DFT results

PBEsol gives tetragonal perovskite PbTiO3 (+1.6% biaxial strain in the (001) plane) (remark: doubtful) an ε_s of 312.2. Experiment gives unstrained PbTiO3 (P4mm) a static permittivity of 200 (ceramic, approximate).
PBEsol predicts that HgZn7Se4S4 (Pm, No. 6) (+1% biaxial strain in the (001) plane) has a harmonic mean of the directional hole effective masses of 0.324 m_0.
PBEsol gives TlScF4 (P4/mmm, No. 123) (remark: doubtful) an average electron effective mass of 0.56 m_0.
PBE predicts that Cu3MnSb2 (P4mm, No. 99) has a mean atomic volume of 17.1 Å³ per atom.